First-principles data

rhombohedral Ge2Si3C3Sn2 (R3m), -2% isotropic strain within the (0001) plane | PET-OMat-S (machine-learned potential) | strain energy Es 9.002 meV/atom | mean in-plane stress (negative in compression) -4.259 GPa
LiNbO3-type zinc metagermanate (R3c), -2% isotropic strain within the (10-10) plane | PET-OMat-S+D3(BJ) (machine-learned potential) | strain energy Es 8.954 meV/atom | mean in-plane stress (negative in compression) -7.559 GPa
trigonal ordered AlP0.5As0.5 (P3m1), shear strain of +3.6% between the [0001] and [1-100] directions | PET-OMat-S+D3(BJ) (machine-learned potential) | strain energy Es 3.094 meV/atom | shearing stress 1.298 GPa
tetragonal PtGe3Se3Te (P4/mmm), -1% axial strain in the [110] direction | PBEsol | strain energy Es 0.514 meV/atom | tension-positive uniaxial stress -0.699 GPa
hexagonal tungsten dinitride (P-6m2), -1% axial strain in the [1-100] direction | SevenNet-0 (machine-learned potential) | strain energy Es 0.591 meV/atom | tension-positive uniaxial stress -1.949 GPa
B1 argentous fluoride, +2.25% (001) biaxial strain, out-of-plane dimension fixed | PET-MAD-S 1.6 (machine-learned potential) | strain energy Es 7.098 meV/atom | mean in-plane stress (negative in compression) 3.142 GPa
hexagonal KCaCO3F (P-6m2), -3.6% isotropic strain within the (0001) plane | PET-OMat-S (machine-learned potential) | strain energy Es 15.52 meV/atom | mean in-plane stress (negative in compression) -5.073 GPa
tetragonal Ba2TiSnO6 (P4/mmm), -0.8% isotropic strain within the (100) plane | PET-OMat-S (machine-learned potential) | strain energy Es 1.664 meV/atom | mean in-plane stress (negative in compression) -2.426 GPa
cubic Fe5Co3 (Im-3m), +1.6% isotropic strain within the (001) plane | SevenNet-l3i5 (machine-learned potential) | strain energy Es 0.922 meV/atom | mean in-plane stress (negative in compression) 0.950 GPa
monoclinic Cd3HgS3Se (Pm), uniaxial [001] strain of +3%, laterally clamped | Stillinger-Weber (force field) | strain energy Es 7.483 meV/atom | tension-positive uniaxial stress 3.058 GPa
MnFe2Co (Cmmm), +1.5% biaxial strain in the (100) plane | PET-OMat-S (machine-learned potential) | strain energy Es 3.498 meV/atom | mean in-plane stress (negative in compression) 3.331 GPa
monoclinic ordered GeS0.5Te0.5 (Cm), +1.2% axial strain in the [100] direction | PBEsol | strain energy Es 0.420 meV/atom | tension-positive uniaxial stress 0.552 GPa